DFT results

- ordered Cu2ZnSi0.5Ge0.5Se4 (Amm2): MVS strong-absorption onset (α = 10 μm⁻¹) 2.161 eV, reflectance (589 nm) 24.99 %, real refractive index (589 nm) 2.919, extinction coefficient at 589 nm 0.454, real refractive index (193 nm) 2.341, extinction coefficient at 193 nm 1.599
- Li5CuO4 (C2/m): TASK strong-absorption onset (α = 10 μm⁻¹) 2.061 eV, reflectance (589 nm) 25.31 %, real refractive index (589 nm) 2.870, extinction coefficient at 589 nm 0.627, real refractive index (193 nm) 1.486, extinction coefficient at 193 nm 0.031
- AgSbSe (Pnma): mBJ strong-absorption onset (α = 10 μm⁻¹) 1.549 eV, reflectance (589 nm) 33.58 %, real refractive index (589 nm) 3.468, extinction coefficient at 589 nm 0.961, real refractive index (193 nm) 1.823, extinction coefficient at 193 nm 1.747
- KHS (Pmc2_1): TASK strong-absorption onset (α = 10 μm⁻¹) 7.926 eV, reflectance (589 nm) 3.313 %, real refractive index (589 nm) 1.445, extinction coefficient at 589 nm 0.000, real refractive index (193 nm) 1.643, extinction coefficient at 193 nm 0.023
- α-cristobalite SiO2 (P4_12_12), neutral oxygen vacancy, 24-atom cell: r2SCAN strong-absorption onset (α = 10 μm⁻¹) 6.514 eV, reflectance (589 nm) 4.157 %, real refractive index (589 nm) 1.512, extinction coefficient at 589 nm 0.000, real refractive index (193 nm) 1.841, extinction coefficient at 193 nm 0.084
- ordered SnSe0.25S0.75 (Cm): r2SCAN+rVV10 strong-absorption onset (α = 10 μm⁻¹) 1.589 eV, reflectance (589 nm) 47.50 %, real refractive index (589 nm) 4.693, extinction coefficient at 589 nm 1.829, real refractive index (193 nm) 1.233, extinction coefficient at 193 nm 2.178
- yttrium lutetium tantalum oxide YLuTa2O8 (I-4): r2SCAN strong-absorption onset (α = 10 μm⁻¹) 5.283 eV, reflectance (589 nm) 13.68 %, real refractive index (589 nm) 2.174, extinction coefficient at 589 nm 0.000, real refractive index (193 nm) 2.411, extinction coefficient at 193 nm 0.873
- CsRb3RhO4 (Cm): M06-SX strong-absorption onset (α = 10 μm⁻¹) 3.702 eV, reflectance (589 nm) 10.67 %, real refractive index (589 nm) 1.970, extinction coefficient at 589 nm 0.000, real refractive index (193 nm) 1.891, extinction coefficient at 193 nm 0.241